Simulation summary

rubidium chromium selenide Rb3Cr2Se4 (C2/c); DFT-HSE06; theoretical band gap: 0.76 eV
half-Heusler IrZrSb; DFT-r2SCAN; bulk modulus: 162 GPa
intermetallic Li3Pt6Al (Cmmm), (151) face; DFT-r2SCAN; surface energy: 1.39 J/m2
magnesium nickel aluminum oxide Mg15Ni7Al8O15 (P4/mmm); DFT-r2SCAN; shear modulus: 116 GPa; Young's modulus: 282 GPa